Calculated properties

- a single Al adatom at a close-packed step of Nb(110): transition-state theory on PBEsol (remark: the same calculation in r2SCAN+rVV10 missed its lab check on barriers) step-down hop rate per path at 25 °C 0.0017 s⁻¹, step-down hop rate per path at 100 °C 2.2 s⁻¹, step-down hop rate per path at 250 °C 7700 s⁻¹, step-down hop rate per path at 400 °C 710000 s⁻¹
- one adsorbed aluminum atom at a step with a triangular microfacet (B type) on the (0001) surface of zinc: transition-state theory on PBEsol with r²SCAN+rVV10's prefactor (remark: the same calculation in r2SCAN+rVV10 missed its lab check on barriers; the adatom is metastable, as it's lower once it enters or rearranges the surface) step-down hop rate per path at 25 °C 13000 s⁻¹, step-down hop rate per path at 100 °C 640000 s⁻¹, step-down hop rate per path at 250 °C 5.5e+07 s⁻¹, step-down hop rate per path at 400 °C 6.5e+08 s⁻¹
- one adsorbed nickel atom at a step with a triangular microfacet (B type) on the (0001) surface of hafnium: transition-state theory on r²SCAN+rVV10 with PBEsol's prefactor (remark: this method missed its lab check on barriers; the slab's magnetism may be an artefact) step-down hop rate per path at 25 °C 5.3e-12 s⁻¹, step-down hop rate per path at 100 °C 3.2e-07 s⁻¹, step-down hop rate per path at 250 °C 0.092 s⁻¹, step-down hop rate per path at 400 °C 98 s⁻¹
- single Al adatom at an A-type step on Al(111) with Ta in every other edge site: transition-state theory on r²SCAN+rVV10 (remark: this method missed its lab check on barriers; a lower route may have been missed; a lower site may have been missed; the adatom is metastable, as it's lower once it enters or rearranges the surface; probably depends on the cell's size; the added element's arrangement is assumed) step-down hop rate per path at 25 °C 2.8e+09 s⁻¹, step-down hop rate per path at 100 °C 1.3e+10 s⁻¹, step-down hop rate per path at 250 °C 7.9e+10 s⁻¹, step-down hop rate per path at 400 °C 2.1e+11 s⁻¹
- a single Hf adatom at a close-packed step of Rh(100): transition-state theory on PBEsol (remark: the same calculation in r2SCAN+rVV10 missed its lab check on barriers) step-down hop rate per path at 25 °C 5.4e-18 s⁻¹, step-down hop rate per path at 100 °C 4.7e-12 s⁻¹, step-down hop rate per path at 250 °C 2.7e-05 s⁻¹, step-down hop rate per path at 400 °C 0.15 s⁻¹